First-principles data

amorphous oxide of Ga and Zn in the atomic ratio 1:1, hydroxyl's O at interstitial H (charge +1) | r²SCAN with a full core hole (remark: such values missed their lab check; a learned potential made the glass; some sites include a lasting rearrangement of the glass) | center of gravity of the O K-edge absorption from 528 to 548 eV (mean of the 6 sites coordinated to 2 Ga, 1 eV broadening, energy scale calibrated to the measured ZnO peak) 539.71 eV | normalized first moment of the O K-edge XAS (528 to 548 eV, 1 eV broadening, aligned to the measured ZnO peak), averaged across the 12 sites with bonds to 1 Ga and 1 Zn 539.51 eV | normalized first moment of the O K-edge XAS (528 to 548 eV, 1 eV broadening, aligned to the measured ZnO peak), averaged across the 9 sites with bonds to 1 Ga and 2 Zn 539.54 eV | center of gravity of the O K-edge absorption from 528 to 548 eV (mean of the 5 sites coordinated to 3 Zn, 1 eV broadening, energy scale calibrated to the measured ZnO peak) 539.23 eV | O K-edge XAS onset shift vs. the same atom without the defect (mean of 32 sites) 1.70 eV | shift of the O K-edge absorption threshold with respect to the same atom in the absence of the defect, minimum across 32 sites 0.69 eV